DFT results

monoclinic AlGa₂P₃ (space group Cc) / HSE06 / computed minimum direct band gap 2.696 eV